Calculated properties

compound	space group	system	method	result
CsAcSe2	P63/mmc	+0.8% biaxial strain in the (11-20) plane	hybrid DFT (HSE06)	theoretical smallest direct gap 3.480 eV
Co2AlGe2	#164	+2% biaxial strain in the (0001) plane	SCAN	density of states within about 0.2 eV of the Fermi level 0.361 states/eV per atom